| Formula | Symmetry | Case | Method | Remark | Result |
|---|---|---|---|---|---|
| orthorhombic tin molybdenum sulfide (SnMoS₄) | Pmmn | nanosheet, 1L | DFT-LDA | - | cleavage energy 0.3 J/m2 |
| Be2Si2As3P | Pm | - | vdW-DF-cx | - | calculated band gap 0.0 eV |
| zinc-blende ZnS | F-43m | Znᵢ⁰, in the zinc-rich limit, using a cell of 32 atoms | DFT (PBE) | doubtful: it includes the strain energy of another functional's geometry | formation energy 4.7 eV |
| trigonal lanthanum yttrium oxide (LaYO₃) | P-3m1 | P_O (next to 4 Y), 1 in every 18 substituted | DFT-LDA | - | net spin moment of the cell 1 μB; largest spin moment on one atom 0.347 μB |
| Na2Ga3 | I4/mmm | - | PET-MAD-S 1.6 (machine-learned potential) | - | formation energy -0.2 eV/atom |
| monoclinic strontium gallium arsenide (SrGa₂As₂) | P2/m | - | DFT (PBEsol) | - | lattice constant a 9.544 Å; lattice constant b 4.066 Å; lattice constant c 12.51 Å; β of the conventional cell 95.76 ° |
| cubic aluminum antimonide | - | Al_Sb⁰, in the aluminum-rich limit, using a cell of 32 atoms | vdW-DF | doubtful: it includes the strain energy of another functional's geometry | formation energy 1.3 eV |
| HfTiN | Cmmm | (010) surface, 15.0 Å film | DFT (PBEsol) | - | mean distance to the nearest neighbour 2.115 Å; distance between the film's outermost nuclei 14.07 Å; shortest distance between two atoms 2.069 Å |
| wurtzite boron phosphide | - | Se_P, 1 in every 18 substituted | DFT (PBE) | - | lattice constant a 3.218 Å; lattice constant c 5.301 Å; mean distance from the doped site to its 4 nearest neighbours 2.092 Å; change in volume per atom 1.009 % |
| cubic B₄P₃Sb | P-43m | V_P⁰, 32-atom supercell, elemental reference states | DFT (PBE) | - | formation energy 5.3 eV |
| trigonal ordered Sn₁.₅Ge₀.₅C | P3m1 | (11-20) surface, 3.8 Å thick layer | DFT (PBEsol) | - | surface energy 0.7 J/m2 |
| nisbite (nickel diantimonide) | - | (010) surface, 9.4 Å thick layer | DFT (PBEsol) | - | work function 4.6 eV |
| trigonal tungsten ruthenium silicide (WRuSi) | P31m | V_Si⁰ (9-fold site), 27 atoms per supercell | r2SCAN meta-GGA | doubtful: the average over energy may be far from the value at the Fermi level itself, and can even change the other way | density of states within about 0.4 eV of the Fermi level 0.781 states/eV per atom |
| Al₂CTe | - | (11-20)-cut slab, thickness ≈ 7 Å, indices referred to the ordered cell | DFT (PBE) | - | ionization potential 4.7 eV |
| tetragonal AsClFe₂ | P4mm | nanosheet, 1L | DFT-LDA | - | density of states within about 0.2 eV of the Fermi level 0.513 states/eV per atom; spin polarisation near the Fermi level 35.86 %; largest spin moment on one atom 2.309 μB |
| trigonal Cd₂Se₂TeZn | P3m1 | - | HSE06@PBE | - | calculated band gap 1.3 eV |